Crystal & Symmetry & Functional & Result \\
\hline
Cu4PdO8 & F-43m & DFT-LDA & DOS near EF (about ±0.4 eV) 1.079 states/eV per atom; maximum local spin moment 0.001 μ_B \\
tetragonal Ru4NbHf5 & P4/mmm & optB88-vdW & DOS near EF (about ±0.2 eV) 0.470 states/eV per atom \\